First-principles data

Hf2ZrNbN4 (P4mm); HSE06; electronic DOS in a window of about ±0.2 eV centered on the Fermi energy: 0.322 states/eV per atom
K2TlAsBr6 (R3); PBEsol (remark: without LO-TO splitting); maximum zone-center phonon frequency (no LO-TO splitting): 160 cm-1